Calculated properties

compound & space group & method & remark & result \\
\hline
C4H2CdN2O2 & C2/c & r2SCAN+rVV10 & - & formation energy from the elements -0.3 eV per atom \\
LiTlTmCl5 & C2/c & r2SCAN+rVV10 shifted to the HSE06 gap & 4f levels left out & direct optical absorption onset E_onset at 1 μm⁻¹ 5.59 eV; theoretical onset–gap separation (E_onset − E_gap) 0.29 eV; direct optical absorption onset E_onset at 10 μm⁻¹ 5.90 eV; direct absorption coefficient at 589 nm 0.00 per μm; photovoltaic efficiency limit of a 0.5 μm film from direct optical transitions 0.0 % \\
Ti3InSe6 & P-3m1 & r2SCAN+rVV10 & - & unscreened plasma frequency 2.53 eV; root-mean-square Fermi velocity 3.86 ×10⁵ m/s; ρλ 32.3 ×10⁻¹⁶ Ω m²; smallest intraband plasma frequency 0.63 eV; maximum plasma frequency 3.06 eV; product of bulk resistivity and mean free path (ρ0λ) along the optimal axis 22.2 ×10⁻¹⁶ Ω m² \\
La2Ga2Ge & C2/m & DFT-r2SCAN & - & interband imaginary permittivity ε″ at 0.5 eV 49; interband imaginary permittivity ε″ at 0.75 eV 33; interband imaginary permittivity ε″ at 1 eV 23; interband imaginary permittivity ε″ at 1.25 eV 21; interband imaginary permittivity ε″ at 1.5 eV 21; interband imaginary permittivity ε″ at 2 eV 17 \\